r2SCAN+rVV10 run on β-Si3N4(0001) functionalized with NH2 at 6.0/nm² and NH at 6.0/nm², band of the free N-H stretch of hydrogen-bonded NH2 bonded to Si (one mode per cell) at the reacting site before the step N-HfCl(NH2)2* + NH3 → N-Hf(NH2)3* + HCl (earlier: HfCl4 binds at N-H and loses Cl as HCl, then NH3 replaces the grafted group's Cl with NH2, releasing HCl (twice)), slab model with a cell area of 1.5 nm² (remark: not checked against measurements) finished: per-cell infrared absorption intensity for light polarized normal to the surface = 0.9 km/mol
DD-r2SCAN run on CuAu-I ordered In0.5Ga0.5As, complex of Si substituting for In and a vacant In site, alloy with ordered site occupancies, energetically preferred defect structure taken separately for each charge (remark: not checked against measurements) finished: lowest diagonal component of the elastic dipole tensor in its principal axes, for charge state -1 and a Fermi level at the valence band edge (positive if it swells the crystal) = -23.4 eV, middle eigenvalue of the elastic dipole tensor, charge state -1, E_F at the valence band maximum (positive for lattice expansion) = -13.9 eV, most positive principal value of the elastic dipole tensor for charge state -1, Fermi level pinned at the VBM (positive for an expansive defect) = -13.4 eV